Calculated properties

Formula	Space group	Method	Remark	Result
Ta$_2$B on top of Ga$_2$AsP(110)	-	r2SCAN with HSE06 band edges	this method failed its lab check	electron injection barrier 0.84 eV; hole injection barrier 0.97 eV
monoclinic CuCdAlTe$_3$ (copper cadmium aluminum telluride)	Cm	r2SCAN+rVV10	-	rms displacement of Al along the a axis at 298 K 0.112 Å; rms vibrational amplitude of Al in the b direction at 298 K 0.114 Å; u$_{rms}$ of Al along c at 298 K 0.113 Å; rms displacement of Te along the a axis at 298 K 0.111 Å; rms vibrational amplitude of Te in the b direction at 298 K 0.113 Å; u$_{rms}$ of Te along c at 298 K 0.110 Å